DFT results

Crystal, Case, Theory, Remark, O 1s XPS binding energy shift (initial-state approximation) referenced to the mean of all O sites in the defect-free film [eV], Initial-state oxygen 1s core-electron binding energy minus that of the same atom without the defect [eV]
amorphous phase of In-Ga-Zn-O with 5:1:6 cation stoichiometry, "O atom (bonded to 1 Ga and 3 Zn; 3.61 Å from the defect) at interstitial H (charge -1; as a hydroxyl; nearest metals Zn at 2.3 Å, Zn at 2.4 Å, Zn at 2.8 Å, Zn at 2.8 Å and In at 2.8 Å)", r2SCAN, "not checked against measurements; a learned potential made the glass; it may ionize in a larger cell; metals trap two of the electrons, and in HSE06 such forms are almost never as stable as charge +1; includes a lasting rearrangement of the glass; without the cell's charged background, about 0.2 eV higher per unit of positive charge; with the core hole its sign may differ", 0.55, -0.33
a-InGaZnO4 obtained at a quenching rate of 3 K ps⁻¹, "O atom (bonded to 2 Ga and 1 Zn; 2.88 Å from the defect) at interstitial H (charge +1; as a hydroxyl; nearest metals Ga at 2.3 Å, Ga at 2.7 Å, In at 2.8 Å, Zn at 2.9 Å and In at 3.0 Å)", r2SCAN, "not checked against measurements; a learned potential made the glass; includes a lasting rearrangement of the glass; without the cell's charged background, about 0.2 eV higher per unit of positive charge; with the core hole its sign may differ", 0.10, -0.29
amorphous phase of In-Ga-Zn-O with 3:1:2 cation stoichiometry, "O atom (bonded to 1 Ga and 3 Zn; 2.55 Å from the defect) at an O vacancy (charge 0; the missing O was bonded to 1 In, 1 Ga and 2 Zn; nearest metals Ga at 1.8 Å, Zn at 1.9 Å, Zn at 2.4 Å, In at 2.5 Å and In at 3.4 Å)", r2SCAN, not checked against measurements; a learned potential made the glass; with the core hole its sign may differ, 0.43, 0.13
amorphous phase of In-Ga-Zn-O with 2:1:1 cation stoichiometry, "O atom (bonded to 3 In; 3.56 Å from the defect) at an O vacancy holding one H (charge -1; as H on metal; the missing O was bonded to 2 In and 2 Zn; nearest metals Zn at 1.5 Å, In at 2.1 Å, In at 2.2 Å, Zn at 2.4 Å and In at 3.4 Å)", r2SCAN, "not checked against measurements; a learned potential made the glass; it may ionize in a larger cell; metals trap two of the electrons, and in HSE06 such forms are almost never as stable as charge +1; without the cell's charged background, about 0.2 eV higher per unit of positive charge; with the core hole its sign may differ", -0.29, 0.14
amorphous InZnO_x (In/Zn = 1/1), "O atom (bonded to 3 In and 1 Zn; 3.19 Å from the defect) at an O vacancy holding two H (charge 0; as two H on metals; the missing O was bonded to 2 In and 1 Zn; nearest metals Zn at 1.9 Å, In at 2.0 Å, In at 2.1 Å, In at 3.1 Å and In at 3.4 Å)", r2SCAN, not checked against measurements; a learned potential made the glass; includes a lasting rearrangement of the glass; with the core hole its sign may differ, -0.38, -0.02
amorphous InGaO_x (In/Ga = 1/1), "O atom (bonded to 1 In and 2 Ga; to 2 In and 2 Ga without the defect; 2.99 Å from the defect) at interstitial H (charge -1; as a hydroxyl; nearest metals Ga at 2.4 Å, Ga at 2.5 Å, Ga at 2.5 Å, Ga at 2.8 Å and In at 2.9 Å)", r2SCAN, "not checked against measurements; a learned potential made the glass; it may ionize in a larger cell; metals trap two of the electrons, and in HSE06 such forms are almost never as stable as charge +1; includes a lasting rearrangement of the glass; without the cell's charged background, about 0.2 eV higher per unit of positive charge; with the core hole its sign may differ", -0.30, -0.45
amorphous In-Ga-Zn oxide (In:Ga:Zn = 1:2:1), "O atom (bonded to 1 In and 2 Ga; 3.03 Å from the defect) at an O vacancy holding one H (charge +1; as H on metal; the missing O was bonded to 1 In and 2 Ga; nearest metals Ga at 1.8 Å, In at 1.9 Å, Ga at 2.2 Å, Ga at 3.6 Å and Ga at 3.7 Å)", r2SCAN, "not checked against measurements; a learned potential made the glass; includes a lasting rearrangement of the glass; without the cell's charged background, about 0.2 eV higher per unit of positive charge; with the core hole its sign may differ", -0.29, 0.14
amorphous Ga-Zn oxide (Ga:Zn = 1:5), "O atom (bonded to 4 Zn; 2.85 Å from the defect) at an O vacancy holding two H (charge 0; as two H on metals; the missing O was bonded to 2 Ga and 1 Zn; nearest metals Ga at 1.7 Å, Zn at 1.9 Å, Ga at 2.9 Å, Zn at 3.4 Å and Zn at 3.6 Å)", r2SCAN, not checked against measurements; a learned potential made the glass; includes a lasting rearrangement of the glass; with the core hole its sign may differ, 0.05, -0.01
amorphous phase of In-Ga-Zn-O with 2:1:2 cation stoichiometry, "O atom (bonded to 3 In; 3.78 Å from the defect) at interstitial H (charge +1; as a hydroxyl; nearest metals In at 2.6 Å, In at 2.7 Å, Zn at 2.7 Å, Zn at 2.8 Å and Zn at 3.0 Å)", r2SCAN, "not checked against measurements; a learned potential made the glass; without the cell's charged background, about 0.2 eV higher per unit of positive charge; with the core hole its sign may differ", -0.16, 0.00
amorphous phase of In-Ga-Zn-O with 4:1:1 cation stoichiometry, "O atom (bonded to 2 In, 1 Ga and 1 Zn; 2.74 Å from the defect) at an O vacancy holding two H (charge +2; as one H on metal and a hydroxyl; the missing O was bonded to 3 In and 1 Ga; nearest metals In at 2.2 Å, In at 2.2 Å, In at 2.3 Å, Ga at 2.4 Å and In at 3.1 Å)", r2SCAN, "not checked against measurements; a learned potential made the glass; without the cell's charged background, about 0.2 eV higher per unit of positive charge; with the core hole its sign may differ", 0.64, 0.65
amorphous InZnO_x (In/Zn = 1/3), "O atom (bonded to 1 In and 3 Zn; 3.97 Å from the defect) at interstitial H (charge -1; as H on metal; nearest metals Zn at 1.7 Å, Zn at 1.8 Å, Zn at 2.5 Å, Zn at 2.6 Å and Zn at 3.0 Å)", r2SCAN, "not checked against measurements; a learned potential made the glass; usually not the lowest form at this charge; includes a lasting rearrangement of the glass; without the cell's charged background, about 0.2 eV higher per unit of positive charge; with the core hole its sign may differ", 0.03, 0.07
amorphous GaZnO_x (Ga/Zn = 2/1), "O atom (bonded to 2 Ga and 2 Zn; to 2 Ga and 1 Zn without the defect; 3.42 Å from the defect) at an O vacancy holding one H (charge +1; as H on metal; the missing O was bonded to 3 Ga; nearest metals Ga at 1.9 Å, Ga at 2.4 Å, Ga at 2.6 Å, Ga at 3.0 Å and Zn at 3.3 Å)", r2SCAN, "not checked against measurements; a learned potential made the glass; includes a lasting rearrangement of the glass; without the cell's charged background, about 0.2 eV higher per unit of positive charge; with the core hole its sign may differ", 0.54, 0.33